Simulation summary

## Nb2AsP [C2], Mo substituting for Nb (site 5 of 5), 1 in 16
r²SCAN results
substitution energy: 1.1 eV